Computed values

PET-OMAD-S (machine-learned potential) run on Ag3BiTe4 (space group #121) finished: bulk modulus K = 43 GPa
PET-OMat-S (machine-learned potential) run on Ti2RhPtZn2 (space group #187) (remark: without LO-TO splitting) finished: highest Γ-point phonon frequency = 274 cm-1